Q: What does r2SCAN give for ilmenite-type MgSnO3?
A: The cell volume per atom is 11 Å³/atom.

Task: estimate the r2SCAN result for CaAcAgSi2 (Cmcm).
Answer: formation energy from the elements -0.6 eV/atom

Q: What does HSE06 give for CsCu3O2 (P21/m)?
A: The calculated smallest valence-to-conduction band separation at the same k-point is 2.23 eV.

Q: What does r2SCAN, against HSE06's band edges give for P at the S position in cubic spinel ZnAl2S4?
A: The dopant's acceptor transition level relative to the VBM is 1.33 eV and the ionization energy of the deepest defect level, measured from the nearer band edge is 1.33 eV.

Q: What does our DFT code (PBEsol) give for Si: silicon with 1 C added and 3 Si removed, in charge state −2, structure c1478a?
A: The energy referenced to the starting point is -2.31 eV.

Q: What does r2SCAN give for the (112) surface of LaPd2B2C (I4/mmm)?
A: The specific surface energy is 1.2 J/m².

Task: estimate the DFT code and PySCF (periodic CASCI) result for the molybdenum(III) impurity in Cs2NaInBr6 at a pressure of 8 gigapascals.
Answer: ²E energy above the ground state 1.069 eV, position of the ⁴T_2g absorption band 2.686 eV, Stokes shift of the ⁴T_2 state 0.410 eV and emitted photon energy 1.069 eV

Q: What does r2SCAN give for TiPtH (P4/nmm) (remark: the magnetic order is undecided)?
A: The largest atom-resolved magnetic moment is 0.29 Bohr magnetons, the volume magnetization μ0M is 0.18 T, the magnitude of the spin polarization at the Fermi level is 22 % and the energetic preference for ferromagnetism over the lowest-lying alternative ordering is 1.8 meV per magnetic atom.